Calculated properties

[r²SCAN] Co2Ni in C2/m: total magnetic moment per atom = 1.44 Bohr magnetons per atom
[r2SCAN+U] CsZnMoF6 in Imma: total magnetic moment per atom = 0.33 Bohr magnetons per atom
[r2SCAN+rVV10] SrPu2S4 in Cmcm: total magnetic moment per atom = 0.00 Bohr magnetons per atom
[r²SCAN] ZrTi2Al3 in Cmmm: total magnetic moment per atom = 0.00 Bohr magnetons per atom